Task: estimate the HSE12+SOC result for the (11-20) surface of Li4SrBi2 (R-3m) (4.8 Å film).
Answer: electron affinity 2.5 eV

Task: estimate the DFT-HSE06 result for the (010) surface of Ba2SiO2S2 (P21/m) (12.1 Å film).
Answer: electron affinity 1.6 eV

Q: What does LAK give for a freestanding sheet of PbO (Pnma) (1L)?
A: The electron affinity is 1.9 eV.

Task: estimate the HISS result for the Pb5S3Te2(010) surface (R-3m) (slab thickness = 6.5 Å).
Answer: electron affinity 4.3 eV

Q: What does HISS+SOC give for the (100) surface of stannite Ag2CdGeSe4 (I-42m) (8.8 Å film)?
A: The electron affinity is 4.9 eV.

Q: What does DFT (LDA) give for the K2Se5(110) surface (C2/m) (slab thickness = 12.3 Å)?
A: The electron affinity is 2.6 eV.

Q: What does DFT-PBEsol give for the TiCaSb2(11-20) surface (R3m) (slab thickness = 4.0 Å)?
A: The electron affinity is 4.0 eV.

Task: estimate the vdW-DF-cx result for a freestanding sheet of Mo2WS5Te (Cm) (2-layer-thick film) (remark: doubtful).
Answer: electron affinity 3.7 eV

Task: estimate the DFT-HSE06 result for the InCaO2Cl(100) surface (C2/m) (slab thickness = 21.6 Å).
Answer: electron affinity 3.9 eV

Task: estimate the TM result for a freestanding sheet of Sn3Zr2S7Se3 (Cm) (1L).
Answer: electron affinity 5.2 eV

Task: estimate the DFT-r2SCAN result for the Pb2Tl2Se3(110) surface (C2/m) (slab thickness = 8.2 Å).
Answer: electron affinity 3.3 eV

Task: estimate the DFT-PBEsol result for a (100)-oriented slab of CuLi5O4 (about 10 Å thick, orientation given in the ordered crystal's axes, with potassium in place of the outermost lithium) (remark: doubtful).
Answer: electron affinity 0.8 eV

Q: What does DFT-PBEsol give for the SnCsF3(010) surface (Pnma) (slab thickness = 4.5 Å)?
A: The electron affinity is 1.2 eV.

Task: estimate the DFT-r2SCAN result for the (100) surface of Fr4OCl2 (I4/mmm) (5.8 Å film).
Answer: electron affinity 0.9 eV

Task: estimate the r²SCAN+D3(BJ) result for a freestanding sheet of Mn2PbI6 (C2/m) (2-layer-thick film).
Answer: electron affinity 3.7 eV

Task: estimate the DFT-HSE06 result for the Cu2SrSiS4(100) surface (I-42m) (slab thickness = 12.3 Å).
Answer: electron affinity 3.0 eV